{"compound": "α-cristobalite SiO2(101) at a hydroxyl coverage of 4.9 nm⁻² (one OH per silanol Si)", "system": "reaction O-AlMe2* + MeOH → O-AlMe(OMe)* + CH4 (co-reactant's ligand exchange; following O-H* + AlMe3 → O-AlMe2* + CH4; the grafted Al is bonded to one O and one OH of the surface), simulation cell of area 1.63 nm²", "method": "r2SCAN+rVV10", "remark": "charges from the smooth valence density", "Bader charge of the reacting Al atom at the transition state [e]": 2.40, "Bader charge of the reacting C atom at the transition state [e]": -0.69}
{"compound": "Ca and Ge co-doped wurtzite GaN (12.5% and 12.5% of cation sites, respectively)", "system": "zero pressure, one Ga36Ca6Ge6N48 SQS", "method": "hybrid DFT (HSE06)", "remark": "not checked against measurements", "longitudinal sound speed along c at open circuit [km/s]": 7.56}
{"compound": "LiF", "space_group": "Fm-3m", "system": "tensile loading in the [111] direction, uniaxial stress state", "method": "DFT (r2SCAN)", "remark": "past the first instability in r2SCAN", "strain energy (at 17.5% tensile strain) [meV/atom]": 105.5, "strain energy (at 20% tensile strain) [meV/atom]": 135.5, "strain energy (at 22.5% tensile strain) [meV/atom]": 168.3, "strain energy (at 25% tensile strain) [meV/atom]": 203.8, "strain energy (at 27.5% tensile strain) [meV/atom]": 241.9, "strain energy (at 30% tensile strain) [meV/atom]": 282.2}
{"compound": "w-AlN", "system": "Mn_Al center, charge +1, spin 3/2, about Cs symmetry, nucleus: Al with 4 N at 1.87 to 1.94 Å, 3.13 Å from the atom with the most spin", "method": "PBEsol on HSE06 geometries", "quadrupole coupling eQVzz/h of ²⁷Al [MHz]": 4.81, "net spin on the atom (in its Voronoi cell) [electrons]": 0.008}